| Crystal | Space group | Case | Functional | Calculated electronic band gap [eV] |
|---|---|---|---|---|
| PbSnTe2 | R3m | -2.4% uniaxial strain along [1-100] | HISS | 0.5 |